[r²SCAN] Os2TiAl in P4/mmm, (101) surface: specific surface energy = 3.1 J m-2
[r²SCAN] Li4Pd3As in No. 139: atomic volume = 14 Å³ per atom
[PBEsol] Sc3HfN4 in No. 65: modulus of rigidity = 180 GPa, Young's modulus (Y) = 428 GPa
[PBEsol] Y4Sc3Mg in No. 187: magnetic moment per atom = 0.0 μB/atom
[r²SCAN] Cu6CdZn5 in No. 164: modulus of rigidity = 36.9 GPa, Young's modulus (Y) = 101 GPa
[r2SCAN+rVV10, from the optical spectrum] LiAgCuAlSe4 in No. 82: plasma frequency of the conduction electrons = 2.46 eV
[r2SCAN+U] Cs4FeRuO6 in No. 13: E_form = -1.6 eV per atom
[r2SCAN+U] CaCo6O12 in No. 2: bulk modulus B0 = 83 GPa
[r²SCAN] TiCd2Sb in No. 129: intermediate-to-maximum principal plasma frequency ratio = 1, solar absorptivity of a planar surface = 44 %, daylight transmittance at a film thickness of 10 nm = 21 %, quasi-static Q_LSPR (−ε1/ε2) at 555 nm = 0.00, reflectivity at 555 nm = 50 %, polarization contrast in reflectance at 555 nm = 4 points
[HSE06] rocksalt CrN: calculated energy band gap = 1.5 eV
[r2SCAN with the gap of HSE06, with independent particles] LiCuO2 in No. 12, gap: HSE06, wavelength: 365, period: 100, width: 30, height: 150: real part of the film's complex refractive index at 365 nm = 2.93, 365 nm k value of the film = 0.43
[r2SCAN+D4] Nb2V in P-3m1: E_form = 0.0 eV per atom
[PBEsol] ScMg7N2 in No. 164: modulus of rigidity = 36 GPa, Young's modulus (Y) = 89 GPa
[HSE06] Pb2SnO6 in Pnnm: magnetic moment per atom = 0.0 μB/atom
[r²SCAN] In3SiO6 in No. 36: magnetic moment per atom = 0.0 μB/atom
[Boltzmann equation in PET-MAD, on a structure that the potential relaxed and DFT didn't] YScB2O6 in No. 148, temperature: 300: ratio of coherences' conductivity κC to total lattice thermal conductivity at 300 K (Boltzmann equation, machine-learned force field) = 5.11 %, relative contribution of four-phonon processes to the scattering of heat-carrying modes at 300 K, from the Boltzmann transport equation with a machine-learned potential = 6.1 %, thermal-conductivity-weighted median phonon mean free path at 300 K from the BTE with a machine-learning interatomic potential = 29.8 nm, phonon thermal conductivity along a at 300 K from the BTE with MLIP force constants = 7.86 W/(m K), lattice thermal conductivity along the b axis at 300 K from the Boltzmann transport equation with a machine-learning potential = 7.86 W/(m K), c-axis lattice thermal conductivity at 300 K from the Boltzmann transport equation with a machine-learned potential = 8.61 W/(m K)
[r²SCAN] Ca2Zr7O16 in No. 12: bulk modulus B0 = 142 GPa
[r2SCAN+U] K2NiO2 in No. 139: magnetic moment per atom = 0.0 μB/atom
[r2SCANh] Sm8Si4O14Te5Se in No. 141: static dielectric constant κ = 17
[Boltzmann equation in r2SCAN+U, with Ti's mass set to 183.8] TiW3O8 in Pm, temperature: 300, grain: 50, mass of: Ti, mass: 183.8: Tr(κph)/3 at T = 300 K from the phonon Boltzmann equation at the r2SCAN+U level, with one atomic species assigned a different mass = 6.71 W/(m K), lattice thermal conductivity along the most conductive direction at 300 K from the Boltzmann transport equation (r2SCAN+U, atomic mass of one element changed) = 7.35 W/(m K), κ_lat along the lowest-conductivity axis (T = 300 K, BTE, r²SCAN+U, mass of one atomic species changed) = 6.01 W/(m K), ratio of κph in the most conductive direction to that in the least conductive at 300 K with one element assigned a different mass (BTE, r2SCAN with Hubbard U) = 1.22, mean lattice thermal conductivity κl at 300 K with all elements monoisotopic and one assigned a different mass (Boltzmann transport, r2SCAN with a Hubbard U) = 6.77 W/(m K), r2SCAN+U BTE mode-averaged phonon linewidth normalized by frequency at 300 K with mass substitution on one element = 1.12 %
[PBEsol, with HSE06's band energies] MgSnSb2 in No. 122, carriers: electrons: mobility of electrons along the most favourable axis, calculated with full matrix elements = 740 cm²/(V s), electron mobility perpendicular to the c axis in a tetragonal, trigonal or hexagonal crystal = 740 cm²/(V s), electron mobility along [001] (tetragonal) or [0001] (trigonal or hexagonal) = 600 cm²/(V s), μ(m*_DOS/m0)^(3/2) for electrons = 230 cm²/(V s), electron momentum relaxation time = 100 fs, thermopower magnitude at an electron density of 10¹⁸ cm⁻³ from the same model = 350 μV/K
[optB86b-vdW] PS2 in No. 164: ρ_calc = 2.90 g/cc, decomposition energy (negative if stable) = 95 meV per atom, electronic DOS g(EF) = 0.37 per eV per atom
[r²SCAN] TlPbZrNbO6 in No. 160, (11-20) face: specific surface energy = 0.8 J m-2
[TASK] ordered Mg0.5Zn0.5O in No. 194: calculated Eg^dir − Eg (TASK) = 0.00 eV
[r²SCAN] TaWN2 in No. 62: ρ_calc = 15.58 g/cc, atomisation energy per atom = 7.15 eV per atom, electronic DOS g(EF) = 0.166 per eV per atom
[isotropic Eliashberg theory in r2SCAN] LiPrTe in No. 139: Tc (isotropic Migdal–Eliashberg) = 0.0 K
[r²SCAN] tetragonal CeC2 in I4/mmm: modulus of rigidity = 41 GPa, Young's modulus (Y) = 105 GPa
[r²SCAN] Cs4HgGa12Sb6P4 in No. 146: magnetic moment per atom = 0.0 μB/atom
[r²SCAN] Ca3LaInO4 in No. 107: ρ_calc = 4.99 g/cc, decomposition energy (negative if stable) = 140 meV per atom, atomisation energy per atom = 5.44 eV per atom, electronic DOS g(EF) = 0.09 per eV per atom
[rev-vdW-DF2] orthorhombic NaBF4: magnetic moment per atom = 0.0 μB/atom
[HSE06] ZnBe3Se4 in P-4m2: calculated smallest direct gap = 3.42 eV, calculated SOC-corrected band gap = 3.28 eV, ρ_calc = 4.59 g/cc, decomposition energy (negative if stable) = 25 meV per atom
[HSE06] AgCuVO4 in Pnma, temperature: 300 (remark: without scattering by spins): HSE06 BTE lattice thermal conductivity κL in the best-conducting direction at 300 K = 1.68 W/(m K), κL,avg (300 K, isotopically pure, BTE, HSE06) = 1.55 W/(m K), phonon thermal conductivity along a at 300 K from the BTE with HSE06 force constants = 1.64 W/(m K), bb component of the lattice thermal conductivity tensor at 300 K (BTE with HSE06 force constants) = 1.68 W/(m K), c-axis lattice thermal conductivity at 300 K from the Boltzmann transport equation with HSE06 = 1.29 W/(m K)